Calculated properties

ScOI (C2/m), sheet, thickness of 2 layers by r2SCAN+D3(BJ) → electron affinity 3.70 eV
GeSi7C7Sn (P3m1), Ga substituting for Si (site 4 of 7), 1 in 21 by GGA-PBEsol (remark: doubtful: the cell isn't fully relaxed) → substitution energy -0.43 eV
TmFe2Si2 (I4/mmm) by r²SCAN → density of states within about 0.2 eV of the Fermi level 1.350 states/eV per atom, spin polarisation near the Fermi level -71.98 %, largest spin moment on one atom 1.724 μB
GaB2P3 (100) surface (Imm2), 5.1 Å thick by r²SCAN → ionization potential 5.79 eV
Sc5GaN6 (C2/m), (010) surface, 4.7 Å film by r²SCAN → calculated band gap 0.00 eV
Nb6FeRu (Pm-3) by LDA → density of states within about 0.4 eV of the Fermi level 0.872 states/eV per atom
La4AsPSe2 (C2) by optPBE-vdW (remark: doubtful: it includes the strain energy of another functional's geometry) → energy of mixing from La2AsSe and La2PSe in the C2/c structure 1.999 meV/atom
hexagonal GeO2 (10-11) surface, 3.4 Å thick by HSE → electron affinity 5.72 eV
Ca2MgRh2 (100) surface (P4/mbm), 10.4 Å thick by LDA → work function 3.22 eV
CoAlSi (P21/m), neutral Si-on-Co antisite, 36-atom cell by r²SCAN → mean outward shift of the defect site's first shell of neighbours 0.080 Å, largest shift of a host atom 0.251 Å
SrCaSi4 (I-4m2) by v2-sregTM → density of states within about 0.2 eV of the Fermi level 0.271 states/eV per atom
MgTiCu4 (F-43m), neutral Ti vacancy, 24-atom cell by v2-sregTM → density of states within about 0.4 eV of the Fermi level 0.649 states/eV per atom
Na2PdSe2 (Cmc2_1) by SCAN+rVV10 → calculated smallest direct gap 1.480 eV
Ti2Pt3Se10 (C2/m), sheet, 2 layers by r2SCAN+D3(BJ) → mean distance to the nearest neighbour 2.512 Å, height between the outermost atoms 8.979 Å, mean spacing of the layers 5.787 Å
Cu12AlAg3 (Immm) by EAM (force field) (remark: doubtful: it relaxed to a cell whose proportions differ from the given one's by over 8%) → bulk modulus 118 GPa
W3CoB3 (Cmcm), Mo substitutional on W (Mo_W) (15-fold site), substituted fraction x = 1/18 by r2SCAN+SOC → density of states within about 0.4 eV of the Fermi level 0.400 states/eV per atom